Computed values

* TiTa3Co2 (Fmm2): r²SCAN interband ε2 (0.5 eV) 129, interband ε2 (0.75 eV) 69, interband ε2 (1 eV) 45, interband ε2 (1.25 eV) 42, interband ε2 (1.5 eV) 40, interband ε2 (2 eV) 28
* CaVF₆ (#2): r2SCAN+U field gradient Vzz (Ca) -0.93 ×10²¹ V/m², field gradient's asymmetry (Ca) 0.24, quadrupole coupling size (Ca) 0.920 MHz, highest NQR line (Ca) 0.196 MHz, field gradient Vzz (V) 11.4 ×10²¹ V/m², field gradient's asymmetry (V) 0.09
* CrUMoO₆ (#163): r2SCAN+U net magnetic moment 0.67 μB/atom
* Pd₂ZnBi (#123): r²SCAN states at the Fermi level 0.35 per eV per atom
* sumanene (C₂₁H₁₂): r2SCAN+rVV10 mean Bader charge (C) -0.03 e, mean Bader charge (H) 0.05 e
* ordered Sr₀.₅Ca₀.₅Pt₅ (#47): r²SCAN states at the Fermi level 0.54 per eV per atom
* ordered Mg₀.₅Zn₁.₅Rh (#11): r²SCAN mean Bader basin volume (Mg) 5.3 Å³, mean Bader basin volume (Rh) 19.8 Å³, mean Bader basin volume (Zn) 13.2 Å³
* Cs₂HgOsF₆ (#12): r²SCAN electron density of states mass 22 m_e, effective density of conduction states at 300 K 2.7e+21 per cm³, distance to the next conduction band of its spin 0.00 eV, distance to the conduction bottom of the other spin 1.99 eV, hole density of states mass 18 m_e, effective density of valence states at 300 K 1.9e+21 per cm³